Calculated properties

Within r²SCAN, Ba2 Cu1 Pt4 Zn3 in P4̄m2 is found to have a quadrupole coupling size (Cu) of 1.86 MHz and a highest NQR line (Cu) of 0.928 MHz. Within r²SCAN, Al1 Ca2 O6 Pd1 in P2₁/c is found to have a quadrupole coupling size (Al) of 1.01 MHz and a highest NQR line (Al) of 0.294 MHz. Cl6 Mg1 Na1 Ti1 in C2/c was studied in r²SCAN+U, where its quadrupole coupling size (Mg) equals 1.15 MHz, its highest NQR line (Mg) equals 0.345 MHz, its field gradient Vzz (Ti) equals 8.97 ×10²¹ V/m², its field gradient's asymmetry (Ti) equals 0.10, its quadrupole coupling size (Ti) equals 53.6 MHz and its highest NQR line (Ti) equals 11.5 MHz. Within r²SCAN, Au6 Pd1 Zn2 in C2/m is found to have a quadrupole coupling size (Zn) of 4.47 MHz and a highest NQR line (Zn) of 1.27 MHz. C1 S1 Sc1 Zr1 in P3̄m1 was studied in r²SCAN, where its quadrupole coupling size (Zr) equals 0.817 MHz, its highest NQR line (Zr) equals 0.245 MHz, its field gradient Vzz (S) equals 2.11 ×10²¹ V/m², its field gradient's asymmetry (S) equals 0.00, its quadrupole coupling size (S) equals 3.54 MHz and its highest NQR line (S) equals 1.77 MHz. Within r²SCAN+U+rVV10, Br6 Cr1 K1 Tl2 in R3̄ is found to have a quadrupole coupling size (Br) of 171 MHz and a highest NQR line (Br) of 86.1 MHz. In3 Ir2 Nb3 in P6̄2m was studied in r²SCAN, where its quadrupole coupling size (In) equals 212 MHz and its highest NQR line (In) equals 34.5 MHz. Within r²SCAN+U, Ba3 Bi2 Mn1 O9 in P3̄m1 is found to have a quadrupole coupling size (Mn) of 10.6 MHz and a highest NQR line (Mn) of 3.13 MHz.